First-principles data

Si2H6* → 2 SiH3* reaction on silicon-terminated tetragonal MoSi2(112) precovered with 6.5 bromine atoms per nm², slab area 1.24 × 10⁻¹⁴ cm² per cell by r²SCAN+rVV10//rev-vdW-DF2 (remark: the same calculation in rev-vdW-DF2 missed its lab check on clean surfaces' barriers; the surface itself rearranges; the layer has a lower arrangement that the search missed; DFT didn't follow the whole path) → forward activation barrier from the adsorbed reactant 1.73 eV
interfacial P replacing Sc in the CSL-matched Al3Sc/3C-SiC (111)/(111) interface with Si-terminated 3C-SiC, substituting on the most open Sc site, one solute atom per 1.16 nm², matched at 4:13 surface cells, rotated by 13.9°, SiC strained by 4.1% and 4.1% by r2SCAN meta-GGA (remark: not checked against measurements; an idealized interface, with no sites tried inside the SiC; the solute relaxes over 1 Å off that site) → E_seg relative to a substitutional site in bulk Al3Sc (negative if bound) -1.39 eV